{"compound": "OH-terminated anatase TiO2(001) (4.7 terminal OH nm⁻²)", "system": "Cl atom (in ClH2Si; bonded to Si) of the adsorbed product of the step O-H* + SiH2Cl2 → O-SiH2Cl* + HCl, surface coverage 0.78 nm⁻²", "method": "HSE06 ΔSCF on r²SCAN+rVV10 geometries", "remark": "not checked against measurements; the real surface's full reconstruction is left out; the product may have lower forms", "EB(Cl 2p3/2) − EB(Cl 2p3/2, Cl bonded to Si in SiH2Cl2 gas) [eV]": -1.32}
{"compound": "bare β-Si3N4(10-10)", "system": "Cl atom (bonded to Si of the surface; one of 2 alike) of reacted SiCl4 (split into Cl2Si (on N) and 2 × Cl (on Si)), coverage 0.76 per nm²", "method": "HSE06 ΔSCF on r²SCAN+rVV10 geometries", "remark": "not checked against measurements; other products may be lower", "EB(Cl 2p3/2) − EB(Cl 2p3/2, Cl bonded to Si in SiCl4 gas) [eV]": -1.46}
{"compound": "amorphous Ta2O5 with a surface OH density of 4.7 nm⁻²", "system": "Cl atom (no bond to the surface; accepting 3 H bonds from O) of reacted SiCl4 (split into Cl3Si (on O) and Cl (with no bond to the surface)), surface coverage 0.79 nm⁻²", "method": "HSE06 ΔSCF on r²SCAN+rVV10 geometries", "remark": "not checked against measurements; one small patch, and a learned potential made the glass; the surface is metastable, as it has a lower form; other products may be lower", "EB(Cl 2p3/2) − EB(Cl 2p3/2, Cl bonded to Si in SiCl4 gas) [eV]": -5.22}
{"compound": "pristine Rh(111)", "system": "Cl atom (bonded to Nb, and to Rh of the surface; one of 2 alike) of intact adsorbed NbCl5, surface coverage 1.01 nm⁻²", "method": "PBEsol ΔSCF on r²SCAN+rVV10 geometries", "remark": "not checked against measurements; at best metastable, as a reacted form is lower", "ΔEB(Cl 2p3/2) + Φ(adsorbate-free surface), relative to the average over 5 Cl bonded to Nb in gaseous NbCl5 [eV]": -1.92}
{"compound": "OH/H-terminated Si(100)-(2×1) (one of each per dimer, all OH on the same side of the dimer row)", "system": "Cl atom (bonded to In; one of 3 alike) of intact adsorbed InCl3, surface coverage 0.85 nm⁻²", "method": "r²SCAN ΔSCF on r²SCAN+rVV10 geometries", "remark": "not checked against measurements; the surface is metastable, as it has a lower form; less sure, as electrons probably drifted into a level that the hole pulls down", "EB(Cl 2p3/2) − EB(Cl 2p3/2, Cl bonded to In in InCl3 gas) [eV]": -2.21, "final-state component ΔE_final of the Cl 2p3/2 shift from Cl bonded to In in InCl3 gas [eV]": -1.13}
{"compound": "SiO2(101) (α-cristobalite, single SiOH: 4.9 nm⁻²)", "system": "Cl atom (in C6H18BiClSbSi2; bonded to Bi; accepting an H bond from O) of the adsorbed product of the step O-BiCl2* + Sb(SiMe3)3 → O-BiCl(Sb(SiMe3)2)* + SiMe3Cl (earlier: BiCl3 binds at O-H and loses Cl as HCl), surface coverage 0.61 nm⁻²", "method": "PBEsol ΔSCF on r²SCAN+rVV10 geometries", "remark": "not checked against measurements; the product may have lower forms; less sure, as electrons probably drifted into a level that the hole pulls down", "EB(Cl 2p3/2) − EB(Cl 2p3/2, Cl bonded to Bi in BiCl3 gas) [eV]": -1.37}
{"compound": "Ru(0001)-(2×2) with 0.25 ML of O in hcp sites", "system": "Cl atom (bonded to Si; one of 2 alike) of intact adsorbed SiMeCl3, surface coverage 0.99 nm⁻²", "method": "PBEsol ΔSCF on r²SCAN+rVV10 geometries", "remark": "not checked against measurements; at best metastable, as a reacted form is lower; the hole is probably overscreened in this small cell; a charge-transfer final state, so the main line may lie higher", "core-level Cl 2p3/2 binding-energy shift (relative to Cl bonded to Si in gaseous SiMeCl3, after adding the adsorbate-free surface's work function) [eV]": -0.65}
{"compound": "clean C54-TiSi2(001) slab", "system": "Cl atom (bonded to Ta) of intact adsorbed TaCl5, surface coverage 0.64 nm⁻²", "method": "r²SCAN ΔSCF on r²SCAN+rVV10 geometries", "remark": "not checked against measurements; the thin slab distorts; the surface is metastable, as it has a lower form; at best metastable, as a reacted form is lower; a charge-transfer final state, so the main line may lie higher", "ΔEB(Cl 2p3/2) + Φ(adsorbate-free surface), relative to the average over 5 Cl bonded to Ta in gaseous TaCl5 [eV]": -4.83, "final-state (screening) part of the Cl 2p3/2 shift (relative to Cl bonded to Ta in gaseous TaCl5, a mean over 5 such atoms, after adding the adsorbate-free surface's work function) [eV]": -1.76}
{"compound": "Ge(100)-(2×1) with two H atoms per dimer, one at each end", "system": "Cl atom (in ClFH; bonded to H and F) of reacted ClF3 (split into ClF (on H) and 2 × F (on Ge)), surface coverage 0.78 nm⁻²", "method": "HSE06 ΔSCF on r²SCAN+rVV10 geometries", "remark": "not checked against measurements; other products may be lower; less sure, as electrons probably drifted into a level that the hole pulls down", "XPS chemical shift of Cl 2p3/2 vs. Cl bonded to 3 F in ClF3(g) [eV]": -9.05}
{"compound": "Ir(111)-(2×2) with 0.25 ML of O in fcc sites", "system": "Cl atom (bonded to Mo, and to Ir of the surface; Cl-Mo 2.64 Å, Cl-surface Ir 2.43 Å) of intact adsorbed MoOCl4, surface coverage 0.98 nm⁻²", "method": "PBEsol ΔSCF on r²SCAN+rVV10 geometries", "remark": "not checked against measurements; at best metastable, as a reacted form is lower", "Cl 2p3/2 BE shift (after adding the work function of the surface without adsorbates, reference: Cl attached to Mo in MoOCl4 vapor) [eV]": -2.11}
{"compound": "pristine Al(111)", "system": "Cl atom (in Cl2HSi; bonded to Si, and to Al of the surface) of reacted SiHCl3 (split into Cl2HSi (on Al) and Cl (on Al)), surface coverage 0.91 nm⁻²", "method": "RPBE ΔSCF on r²SCAN+rVV10 geometries", "remark": "not checked against measurements; other products may be lower", "Cl 2p3/2 BE shift (after adding the work function of the surface without adsorbates, reference: Cl attached to Si in SiHCl3 vapor) [eV]": -3.14}
{"compound": "clean bixbyite In2O3(111) surface", "system": "Cl atom (in Cl3Si; bonded to Si; Cl-Si 2.10 Å) of reacted SiCl4 (split into Cl3Si (on O) and Cl (on In)), surface coverage 0.56 nm⁻²", "method": "r²SCAN ΔSCF on r²SCAN+rVV10 geometries", "remark": "not checked against measurements; other products may be lower", "EB(Cl 2p3/2) − EB(Cl 2p3/2, Cl bonded to Si in SiCl4 gas) [eV]": -0.89, "initial-state contribution to the Cl 2p3/2 core-level shift relative to Cl bonded to Si in gas-phase SiCl4 [eV]": 0.48, "final-state component ΔE_final of the Cl 2p3/2 shift from Cl bonded to Si in SiCl4 gas [eV]": -1.37}